Computed values

first Si-N hydrolysis intermediate (silicon nitride cluster model Si(NH2)F2-N(SiH3)2, H3PO4-assisted, aqueous), 3 further explicit waters, etchant at 1 mol/L, associative path; at this point: adduct | ωB97M-V/SMD//B3LYP-D4 | Si-N Wiberg bond order (bond to the leaving group) 0.75 | intrinsic atomic orbital charge on the central Si 1.87 e | intrinsic atomic orbital charge on the leaving N -1.31 e | Si-O Wiberg bond order (new bond) 0.60
Mg-Ge co-doped wurtzite AlN with 8.33% Mg and 8.33% Ge on the cation sites, stress-free, one quasi-random Al40Mg4Ge4N48 cell, single domain | r²SCAN+rVV10 (remark: this method missed its lab check) | piezoelectric constant d33 5.3 pm/V | piezoelectric constant d31 -2.2 pm/V | piezoelectric constant d15 -2.9 pm/V | piezoelectric constant d33,f of a clamped film (along c) 4.06 pm/V
amorphous InGaZnO4 (cooled at 270 K/ps), O atom (bonded to 2 In and 2 Ga; to 2 In and 1 Ga without the defect; 2.66 Å from the defect) at an O vacancy holding one H (charge -1; as H on metal; the missing O was bonded to 2 In, 1 Ga and 1 Zn; nearest metals In at 1.9 Å, Ga at 1.9 Å, Zn at 2.0 Å, In at 2.7 Å and Ga at 3.6 Å) | DFT-r2SCAN (remark: not checked against measurements; a learned potential made the glass; it may ionize in a larger cell; metals trap two of the electrons, and in HSE06 such forms are almost never as stable as charge +1; without the cell's charged background, about 0.2 eV higher per unit of positive charge; with the core hole its sign may differ) | initial-state O 1s binding-energy shift (relative to its element's mean in the defect-free film) 0.64 eV | initial-state O 1s binding-energy shift (relative to the same atom without the defect) 0.17 eV
amorphous SiO2 slab with 4.1 Si-bound CH3 groups per nm² of surface, etch step (*O)2Si(CH3)2 + H2O(g) → (*O)Si(CH3)2(OH) + *OH (H2O breaking the Si-O back bond), at the Si that starts bonded to O at 1.64, O at 1.65, C at 1.84 and C at 1.85 Å, whose 1.64 Å bond breaks, 1.45 nm² cell | r²SCAN+rVV10 (remark: not checked against measurements; one patch of a glass that a learned potential made; one site of one small amorphous model) | adsorption energy before reaction (negative if bound) -0.43 eV | reaction energy (from the separated reactants to the product, at the best site found) -0.83 eV